## Sr4SbBiO (I4mm)
DFT-HSE06 results
theoretical smallest direct gap: 1.705 eV

## Na4Ag2Br3Cl3 (No. 38)
PET-OMat-S+D3(BJ) (machine-learned potential) results
bulk modulus: 31 GPa

## LaTi2NiPd (No. 107)
DFT (LDA) results
formation energy: -0.35 eV per atom

## Zn3BN3 (P4/mmm)
DFT-r2SCAN results
lowest optical phonon at the zone centre (negative if imaginary): 81.46 cm⁻¹

## CaGeF6 (No. 166)
DFT (LDA) results
hole mass (harmonic mean over directions): 2.535 m_e

## C11b Cr2Al (No. 139), -1% strain applied along the [100] axis
DFT-r2SCAN results
lattice constant c: 8.666 Å
density: 5.896 g/cm³
mean distance to the nearest neighbour: 2.438 Å
shortest distance from Cr to its first shell of neighbours: 2.350 Å
longest distance from Cr to its first shell of neighbours: 2.350 Å
mean transverse strain: 0.272 %
experimental value: unstrained Cr2Al (C48 type, I4/mmm): a = 3.004, c = 8.647 Å; unstrained Cr2Al (I4/mmm): density = 5.633 g/cm³ (X-ray)

## KRbLaYTe4 (P2/m), -1.6% biaxial strain in the (001) plane
PET-OMat-S (machine-learned potential) results
lowest optical phonon at the zone centre (negative if imaginary): 43.73 cm⁻¹

## CsKSbF6 (No. 156)
SevenNet-0 (machine-learned potential) results
remark: without LO-TO splitting
highest zone-center phonon frequency: 478 cm⁻¹

## Pt3NbSe2Te6 (P3m1)
rVV10 results
theoretical band gap: 0.00 eV

## Sc2S (No. 129), ε_biax = +1.5% in the (100) plane, all other strains zero
DFT-HSE06 results
theoretical band gap: 0.00 eV

## CdMg2S3 (No. 156)
DSH results
theoretical band gap: 4.02 eV

## CsIrO2 (No. 166)
MGGAC results
remark: doubtful
hole mass (harmonic mean over directions): 2.752 m_e

## Sr2Pd (I4/mmm)
MACE-MPA-0 (machine-learned potential) results
remark: without LO-TO splitting
highest zone-center phonon frequency: 119 cm⁻¹

## CaPtPb2O6 (No. 65), +3% strain applied along the [100] axis
WC results
remark: doubtful: the average over energy may be far from the value at the Fermi level itself, and can even change the other way
density of states within about 0.2 eV of the Fermi level: 0.252 states/eV per atom

## CdAlGaSe3Te (P1)
DFT-PBEsol results
formation energy: -0.59 eV per atom

## Ga4BAs5 (No. 160)
DFT-PBEsol results
theoretical band gap: 0.00 eV

## FrAgCu2Se2 (No. 12), ε_biax = +2% in the (010) plane, all other strains zero
DFT-r2SCAN results
mean distance to the nearest neighbour: 2.573 Å
shortest distance from Se to its first shell of neighbours: 2.280 Å
longest distance from Se to its first shell of neighbours: 2.541 Å

## MgZn5O6 (No. 157)
DFT-PBEsol results
bulk modulus: 141 GPa

## Ag2Al2S3Te (No. 5)
DFT-PBEsol results
hole mass (harmonic mean over directions): 0.427 m_e
shear modulus (Hill average): 18.84 GPa
Young's modulus (Hill average): 51.51 GPa
Poisson's ratio (Hill average): 0.367
longitudinal speed of sound in a polycrystal: 4.456 km/s
transverse speed of sound in a polycrystal: 2.043 km/s

## InGaAl2Sb3As (No. 8)
BEEF-vdW results
shear modulus (Hill average): 27.45 GPa
Young's modulus (Hill average): 68.75 GPa
Poisson's ratio (Hill average): 0.252
Vickers hardness (empirical estimate): 4.146 GPa
longitudinal speed of sound in a polycrystal: 4.215 km/s

## Al2BP2As (No. 119), -1% strain applied along the [100] axis
DFT-r2SCAN results
lowest optical phonon at the zone centre (negative if imaginary): 106.3 cm⁻¹
mean lattice thermal conductivity at 300 K: 31.84 W/(m K)
lattice thermal conductivity across the c axis at 300 K: 37.11 W/(m K)
mean lattice thermal conductivity at 300 K with a single isotope of each element: 32.01 W/(m K)

## GeSiC2 (No. 187)
GFN1-xTB (tight binding) results
remark: doubtful: it relaxed to a cell whose proportions differ from the given one's by over 8%
volume: 18.2 Å³ per atom

## RbScSe2 (No. 166)
GW (G₀W₀@PBEsol) results
theoretical smallest direct gap: 3.429 eV

## TaMoCN (No. 44)
DFT (LDA) results
volume: 10.3 Å³ per atom